## BaLaCuO₂(BO₃) [P4bm, No. 100]
DFT (r2SCAN) results
3d orbital population per Cu atom (occupied states): 9.3
occupied Cu 3d band center relative to the valence band maximum: -2.38 eV
2p orbital population per B atom (occupied states): 1.0
occupied B 2p band center relative to the valence band maximum: -4.99 eV
2p orbital population per O atom (occupied states): 5.0
occupied O 2p band center relative to the valence band maximum: -3.09 eV

## LaMg₁₁In [C2/m, No. 12]
DFT (r2SCAN) results
5d orbital population per La atom (occupied states): 3.1
La 5d-band center vs. EF (occupied states): -1.30 eV
4f orbital population per La atom (occupied states): 0.1
La 4f-band center vs. EF (occupied states): -0.93 eV
5s orbital population per In atom (occupied states): 1.6
In 5s-band center vs. EF (occupied states): -5.96 eV

## Hf₃Ti₄Bi₂ [C2/m, No. 12]
DFT (r2SCAN) results
5d orbital population per Hf atom (occupied states): 3.2
Hf 5d-band center vs. EF (occupied states): -1.73 eV
3d orbital population per Ti atom (occupied states): 2.9
Ti 3d-band center vs. EF (occupied states): -1.28 eV
6s orbital population per Bi atom (occupied states): 1.6
Bi 6s-band center vs. EF (occupied states): -12.00 eV

## Rb₃U₃VS₈ [R3̄m, No. 166]
r2SCAN+rVV10 results
4p orbital population per Rb atom (occupied states): 6.0
Rb 4p-band center vs. EF (occupied states): -12.13 eV
6d orbital population per U atom (occupied states): 2.3
5f orbital population per U atom (occupied states): 3.0
U 5f-band center vs. EF (occupied states): -0.93 eV
3d orbital population per V atom (occupied states): 3.7

## TiMo2AlC2 [P63/mmc]
DFT (r2SCAN) results
3d orbital population per Ti atom (occupied states): 2.8
Ti 3d-band center vs. EF (occupied states): -3.86 eV
4d orbital population per Mo atom (occupied states): 5.2
Mo 4d-band center vs. EF (occupied states): -3.42 eV
3p orbital population per Al atom (occupied states): 2.1
Al 3p-band center vs. EF (occupied states): -3.78 eV

## TiTa₂C₂ [C2/c, No. 15]
DFT (r2SCAN) results
3d orbital population per Ti atom (occupied states): 2.8
Ti 3d-band center vs. EF (occupied states): -2.70 eV
5d orbital population per Ta atom (occupied states): 3.8
Ta 5d-band center vs. EF (occupied states): -3.38 eV
2p orbital population per C atom (occupied states): 3.3
C 2p-band center vs. EF (occupied states): -4.38 eV

## perovskite PbRuO3 [Pnma]
DFT (r2SCAN) results
6s orbital population per Pb atom (occupied states): 1.9
Pb 6s-band center vs. EF (occupied states): -6.73 eV
6p orbital population per Pb atom (occupied states): 0.8
Pb 6p-band center vs. EF (occupied states): -4.87 eV
4d orbital population per Ru atom (occupied states): 6.0
Ru 4d-band center vs. EF (occupied states): -3.89 eV

## Na3Dy2HoS6 [C2/m]
DFT (r2SCAN) results
5d orbital population per Dy atom (occupied states): 1.8
5d orbital population per Ho atom (occupied states): 1.8
3p orbital population per S atom (occupied states): 4.9
occupied S 3p band center relative to the valence band maximum: -1.56 eV

## BaTiSiO₅ [C2/c, No. 15]
DFT (r2SCAN) results
2p orbital population per O atom (occupied states): 5.1
occupied O 2p band center relative to the valence band maximum: -2.25 eV

## SrNiGe2 [Cmcm]
DFT (r2SCAN) results
3d orbital population per Ni atom (occupied states): 8.9
Ni 3d-band center vs. EF (occupied states): -2.01 eV
4s orbital population per Ge atom (occupied states): 1.5
Ge 4s-band center vs. EF (occupied states): -8.59 eV
4p orbital population per Ge atom (occupied states): 3.2
Ge 4p-band center vs. EF (occupied states): -2.77 eV

## Li₂Mn(AsO₄)(CO₃) [P2₁/m, No. 11]
r2SCAN+U results
3d orbital population per Mn atom (occupied states): 4.9
occupied Mn 3d band center relative to the valence band maximum: -3.75 eV
2p orbital population per C atom (occupied states): 1.4
occupied C 2p band center relative to the valence band maximum: -6.46 eV
4s orbital population per As atom (occupied states): 0.5
occupied As 4s band center relative to the valence band maximum: -9.66 eV

## La4IrPt2 [C2/m]
DFT (r2SCAN) results
5d orbital population per Pt atom (occupied states): 8.9
Pt 5d-band center vs. EF (occupied states): -3.70 eV

## HfSe [P6̄m2, No. 187]
DFT (r2SCAN) results
5d orbital population per Hf atom (occupied states): 3.2
Hf 5d-band center vs. EF (occupied states): -3.49 eV
4p orbital population per Se atom (occupied states): 4.4
Se 4p-band center vs. EF (occupied states): -5.67 eV

## CaAg₈Ga₄ [I4/mmm, No. 139]
DFT (r2SCAN) results
4d orbital population per Ag atom (occupied states): 9.8
Ag 4d-band center vs. EF (occupied states): -5.23 eV
4s orbital population per Ga atom (occupied states): 1.2
Ga 4s-band center vs. EF (occupied states): -7.03 eV
4p orbital population per Ga atom (occupied states): 2.8
Ga 4p-band center vs. EF (occupied states): -3.52 eV

## Y4PdTe [Pnma]
DFT (r2SCAN) results
4d orbital population per Y atom (occupied states): 2.1
Y 4d-band center vs. EF (occupied states): -1.67 eV
4d orbital population per Pd atom (occupied states): 9.2
Pd 4d-band center vs. EF (occupied states): -3.55 eV
5s orbital population per Te atom (occupied states): 1.6
Te 5s-band center vs. EF (occupied states): -12.54 eV

## Sc6Zn5Ge [Cmmm]
DFT (r2SCAN) results
4p orbital population per Ge atom (occupied states): 3.6
Ge 4p-band center vs. EF (occupied states): -2.79 eV